First-principles data

solid W(C2HF2N)(CO)5 (C2HF2N has SMILES [C-]#[N+]C(F)F) (molecular crystal, P-1 symmetry, primitive-cell Z = 2, hypothetical structure with the Cr analogue as template) was studied in rev-vdW-DF2, where its mean W-C bond length equals 2.054 Å, its shortest intermolecular O-H contact equals 2.34 Å, its shortest intermolecular F-C contact equals 3.11 Å, its shortest intermolecular O-C contact equals 3.17 Å and its shortest intermolecular W-F contact equals 4.00 Å.